{"compound": "Cd3F7Sb3Sr5", "space_group": "P4/nmm, No. 129", "system": "carriers: holes", "method": "HSE06", "HSE06 hole effective mass along the lightest direction [m₀]": 0.24, "assured HSE06 hole DOS effective mass [m₀]": 0.80, "p-type Fermi surface complexity factor calculated with the HSE06 hybrid functional": 3.2, "assured Nv*K* for holes (HSE06)": 3.2, "minimum vertical separation between the two highest valence bands near the VBM (HSE06) [eV]": 0.00}